Simulation summary

AlCl3 adsorbed on dried amorphous SiO2, with strained, exposed Si and 1.4 free OH per nm², coverage 0.69 per nm², intact by rev-vdW-DF2//r2SCAN+rVV10 (remark: the same calculation in r2SCAN+rVV10 missed its lab check; one small patch, and a learned potential made the glass; counts from the monomer, though the vapour can be largely dimers; the surface is metastable, as it has a lower form; at best metastable, as a reacted form is lower in r2SCAN+rVV10) -> binding energy to the surface (negative if bound) -1.37 eV